{"compound": "NbAgCo₂Ni₂", "space_group": "Imm2", "method": "PBEsol", "electronic DOS in a window of about ±0.4 eV centered on the Fermi energy [states/eV per atom]": 1.013, "spin polarization near E_F [%]": -28.08, "modulus of rigidity (Hill average) [GPa]": 107.2, "E_VRH [GPa]": 277.0, "highest zone-center phonon frequency of the computed cell [cm-1]": 400.7, "maximum local spin moment [μ_B]": 0.665}